crystal; symmetry; system; theory; inserted He per f.u.
orthorhombic Ni2PtGa3; Cmmm; element: He; the filling of voids (a learned potential's choice of filling); 2